Computed values

| Formula | Case | Method | Remark | Upper cutoff frequency for 50% of the cumulative phonon thermal conductivity [THz] | MFP at the 50% point of the phonon thermal conductivity accumulation function [nm] |
|---|---|---|---|---|---|
| cubic BP | As_i, charge +1, no free-carrier scattering, 1e20 defects/cm³, 300 K, relaxation-time approximation | PBEsol (partly with r2SCAN force constants) + T-matrix and Boltzmann transport | the same calculation in r2SCAN missed its lab check on dopants that give free carriers; from a small supercell, whose images affect the defect strongly | 2.8 | 150 |